Calculated properties

A (102) slab of tetragonal ErCuAs2 (P4/nmm) was studied in r2SCAN, where its r2SCAN-calculated hydrogen adsorption energy ΔE_H equals -0.33 eV, its r2SCAN-calculated chlorine adsorption energy ΔE_Cl equals -2.49 eV and its hydrogen adsorption energy minus chlorine adsorption energy with the r2SCAN meta-GGA functional equals 2.16 eV.
Within r2SCAN, a (101) slab of tetragonal CeCuAsH (P4/nmm) is found to have a surface energy per unit area of 1.1 J/m^2.
Within r2SCAN, orthorhombic Pr2Al2Ge (Immm) (remark: 4f moments left out) is found to have a net magnetization of 0.1 μB/atom.
Within r2SCAN+rVV10, monoclinic Pb2AsTe4 (C2/m) is found to have a shear modulus of 7 GPa and a modulus of elasticity in tension of 20 GPa.
A (100) slab of Aurivillius-phase strontium bismuth tantalate (Cmc2_1) was studied in r2SCAN+rVV10, where its electron affinity Eea calculated with a semilocal XC functional equals 5.05 eV and its ionisation energy I at the semilocal level equals 7.99 eV. As measured, SrBi2Ta2O9 (Cmc21) has an electron affinity of 3.4 eV (film, XPS).
A (100) slab of orthorhombic Fe5Al6 (Immm) was studied in r2SCAN, where its workfunction equals 4.5 eV.
Within r2SCAN, the (110) surface of NbFeSb (F-43m) (no spin) is found to have a workfunction of 4.1 eV.
triclinic Ag4SnSe5 (P1) was studied in r2SCANh, where its ΔHf equals -0.2 eV atom⁻¹.
Within r2SCAN, Sc3InO2 (Pmmn) is found to have a density of 4.34 g/cm³, a signed distance to the hull of all other phases (positive above) of 74 meV per atom, a cohesive energy of 5.66 eV atom⁻¹ and a total DOS at the Fermi energy of 0.32 per eV per atom.
Within r2SCAN, Ca2Ge (Fm-3m) is found to have a compression modulus of 38 GPa.
Within r2SCAN, triclinic K4CrO4 (P-1) is found to have a compression modulus of 41 GPa.
Within r2SCAN, a (110) slab of cubic CuPd5Se8 (F-43m) is found to have a surface energy per unit area of 0.6 J/m^2.
Within PBEsol, hexagonal HoAuIn (P-62m) is found to have a density of 12.10 g/cm³, a signed distance to the hull of all other phases (positive above) of -61 meV per atom and a total DOS at the Fermi energy of 0.35 per eV per atom.
ThTaB4 (Cmmm) (no spin) was studied in r2SCAN+rVV10, where its average volume per atom equals 12 A^3/atom.
Within r2SCAN, a (112) slab of tetragonal Ba2AgGa7 (P-4m2) is found to have a surface energy per unit area of 0.7 J/m^2.
orthorhombic Ho8Cr7WO32 (I222) was studied in r2SCAN+U (remark: 4f moments left out), where its net magnetization equals 0.2 μB/atom.
Within r2SCAN, hexagonal Ti12AlSi3C8 (P6_3/mmc) is found to have a degree of elongation of the equilibrium particle shape of 1.31, a particle flatness (Wulff model) of 1, a Wulff area fraction of the main facet family of 52.5 %, a mean surface energy of the equilibrium morphology of 2.39 J/m^2, a 5 nm particle formation energy of -0.683 eV atom⁻¹ and a degree of sphericity of the equilibrium crystal habit of 0.93.
Within G₀W₀@r2SCAN (with r2SCAN's spin-orbit coupling added), orthorhombic K3AuTe (Pnma) is found to have a calculated spin-orbit-corrected G0W0 minimum direct gap of 3.11 eV and a smallest vertical gap minus band gap by single-shot GW including spin-orbit effects of 0.00 eV.
Within HSE06, orthorhombic La11Ga20SbO48 (F222) is found to have a calculated Eg of 3.7 eV.
Within r2SCAN+rVV10, Ba3SrMg2Si4O14 (Cm) is found to have a net magnetization of 0.0 μB/atom.
A (10-14) slab of hexagonal Ba4Nb2O9 (P6_3/m) was studied in r2SCAN, where its surface energy per unit area equals 0.7 J/m^2.
Within r2SCAN, tetragonal Ba4HfTi3O12 (I4mm) is found to have an optical dielectric constant calculated with r2SCAN of 5.25.
Within r2SCAN, chalcopyrite cadmium germanium phosphide (I-42d) is found to have a separation ΔE between the top valence band and the next lower band at the hole band edge of 0.23 eV.
Within r2SCAN+rVV10, ZnIn2SnSb4 (Pc) is found to have a calculated Eg of 0.0 eV.
Within r2SCAN, trigonal Ba3Pt2Zn2As4 (P-3m1) is found to have a calculated Eg of 0.0 eV.
triclinic In2SiS3 (P-1) (scheme: MBD-FI, parts: layers) was studied in HSE06+TS (on r2SCAN+rVV10's structures), where its exfoliation energy per unit area (HSE06+TS-vdW) equals 26.0 meV Å⁻².
Within r2SCAN, TaMo3B2C2 (Amm2) is found to have an average volume per atom of 11 A^3/atom.
A (011) slab of orthorhombic ScZr2N2 (Immm) was studied in RPA, on RPBE's structures, where its adsorption energy of CO in the random phase approximation equals -2.52 eV.
Within r2SCAN, CsPdAs (Immm) is found to have a compression modulus of 39 GPa.
The He interstitial in cubic MoPd12 (Im-3) was studied in r2SCAN, where its relaxation volume Ω_rel of an interstitial helium atom equals 8.6 Å3 and its change in total magnetic moment of the cell on adding one He atom equals 0.00 Bohr magnetons.
Within HSE06, La3GaSe2 (Immm) is found to have a calculated Eg of 0.0 eV.
A neutral missing O atom in rhombohedral MgZr(BO3)2 (R-3) (O-rich) was studied in r2SCAN, where its defect formation energy equals 6.9 eV.